DFT results

Crystal, Space group, Case, Method, Result
Pt2SeS, Fmmm, -, SG4, largest normal-mode wavenumber at the simulation cell's Brillouin-zone center 401.9 cm^-1; mixing energy relative to PtS and PtSe in the P42/mmc structure 24.22 meV per atom
Mg4Bi2AsPO12, Amm2, -, DFT (PBEsol), largest normal-mode wavenumber at the simulation cell's Brillouin-zone center 1088 cm^-1
MgCd2Se3, Cc, -, DFT (PBEsol), largest normal-mode wavenumber at the simulation cell's Brillouin-zone center 282.7 cm^-1; mixing energy relative to CdSe and MgSe in the F-43m structure 1.812 meV per atom
Ti2HgI2Br2, C2/m, -, DFT (LDA), largest normal-mode wavenumber at the simulation cell's Brillouin-zone center 310.1 cm^-1
KRhTeSe, R3m, -, PET-OMat-S (machine-learned potential), largest normal-mode wavenumber at the simulation cell's Brillouin-zone center 206.7 cm^-1; mixing energy relative to KRhSe2 and KRhTe2 in the R-3m structure 6.172 meV per atom
K2Li2STe, P4mm, -, DFT (PBEsol), largest normal-mode wavenumber at the simulation cell's Brillouin-zone center 402.0 cm^-1
Au2CdSiS4, I-42m, -, PET-OMat-S (machine-learned potential), largest normal-mode wavenumber at the simulation cell's Brillouin-zone center 459.4 cm^-1
Ac4N2O2BrCl, Cm, -, DFT (PBEsol), largest normal-mode wavenumber at the simulation cell's Brillouin-zone center 500.4 cm^-1; mixing energy relative to Ac2NOCl and Ac2NOBr in the P3m1 structure 3.738 meV per atom; directional harmonic mean hole mass ⟨1/m_h*⟩⁻¹ 3.437 m_e
Sr2CaGeO, P4/mmm, -, DFT (PBEsol), largest normal-mode wavenumber at the simulation cell's Brillouin-zone center 374.4 cm^-1
Be4ZnCd3Se8, P1, -, DFT (PBEsol), largest normal-mode wavenumber at the simulation cell's Brillouin-zone center 514.3 cm^-1; mixing energy relative to BeZnSe2 and BeCdSe2 in the Pna21 structure 5.171 meV per atom; directional harmonic mean hole mass ⟨1/m_h*⟩⁻¹ 0.359 m_e
Ta2ZrTiSi2, C2/m, -, PET-OMat-S (machine-learned potential), largest normal-mode wavenumber at the simulation cell's Brillouin-zone center 395.2 cm^-1; mixing energy relative to TaTiSi and TaZrSi in the I4/mmm structure 3.977 meV per atom
RbPbSbBr4Cl2, C2, -, DFT (r2SCAN), largest normal-mode wavenumber at the simulation cell's Brillouin-zone center 215.1 cm^-1; mixing energy relative to RbPbSbCl6 and RbPbSbBr6 in the P312 structure -0.961 meV per atom
Fe6Al3V2Si, Cmmm, -, DFT (r2SCAN), largest normal-mode wavenumber at the simulation cell's Brillouin-zone center 429.5 cm^-1; mixing energy relative to Fe2AlSi and Fe2AlV in the P4/mmm structure -54.36 meV per atom
Ba2PdO3, Immm, -, PET-MAD-S 1.6 (machine-learned potential), largest normal-mode wavenumber at the simulation cell's Brillouin-zone center 599.8 cm^-1
FeAs2O, Pmc21, -3.6% uniaxial strain along [100], rVV10, largest normal-mode wavenumber at the simulation cell's Brillouin-zone center 523.5 cm^-1; highest spin moment of any atom 2.835 μ_B; strain energy per atom 8.529 meV per atom; longitudinal stress in uniaxial tension (+) or compression (−) -3.930 GPa
SrCaO2, P-4m2, -, AM05, largest normal-mode wavenumber at the simulation cell's Brillouin-zone center 434.2 cm^-1
BaCaPt2O6, Amm2, -, hybrid DFT (HSE06), largest normal-mode wavenumber at the simulation cell's Brillouin-zone center 708.1 cm^-1; mixing energy relative to CaPtO3 and BaPtO3 in the Cmcm structure 31.39 meV per atom
arsenopyrite-type FeAsTe, -, -, hybrid DFT (HSE06), largest normal-mode wavenumber at the simulation cell's Brillouin-zone center 348.0 cm^-1
La4Al3Ga, Cm, -, MACE-MPA-0 (machine-learned potential), largest normal-mode wavenumber at the simulation cell's Brillouin-zone center 251.6 cm^-1
TiWSi2O8, Imm2, -, DFT (r2SCAN), largest normal-mode wavenumber at the simulation cell's Brillouin-zone center 901.6 cm^-1; highest spin moment of any atom 0.602 μ_B
LaPbO, P4/nmm, -, MACE-MPA-0 (machine-learned potential), largest normal-mode wavenumber at the simulation cell's Brillouin-zone center 451.3 cm^-1
Li2Tl2STeSe2, P1, -, hybrid DFT (HSE06), largest normal-mode wavenumber at the simulation cell's Brillouin-zone center 354.2 cm^-1; mixing energy relative to Li2Tl2STe3 and Li2Tl2SSe3 in the C2 structure 4.638 meV per atom
AlIn3N4, P-43m, -, DFT (r2SCAN), largest normal-mode wavenumber at the simulation cell's Brillouin-zone center 647.7 cm^-1; mixing energy relative to AlN and InN in the F-43m structure 38.42 meV per atom
PbV2O6, C222, -, MACE-MPA-0 (machine-learned potential), largest normal-mode wavenumber at the simulation cell's Brillouin-zone center 929.0 cm^-1